DFT results

## Sr-La-Ag-In compound SrLaAgIn, thin film exposing the (110) face, about 8 Å thick, with Al for the outermost In
HISS+SOC results
calculated VBM–CBM gap: 0.00 eV

## Zr-Pd-Zn-Al compound Zr₂Pd₄ZnAl (space group P3̄m1), (101̄0)-oriented surface, 7.4 Å film
HSE06 results
calculated VBM–CBM gap: 0.00 eV